{"compound": "lutetium bromide LuBr3", "space_group": "No. 148", "method": "r2SCAN+rVV10", "energy of formation [eV per atom]": -2.06}
{"compound": "Sc3As2S", "space_group": "No. 164", "method": "DFT (r2SCAN)", "energy of formation [eV per atom]": -1.78}
{"compound": "lanthanum vanadium nitride La3V2N6", "space_group": "No. 139", "method": "DFT (r2SCAN)", "energy of formation [eV per atom]": -1.53}
{"compound": "CaCeGeO5", "space_group": "No. 15", "method": "DFT (r2SCAN)", "energy of formation [eV per atom]": -2.88}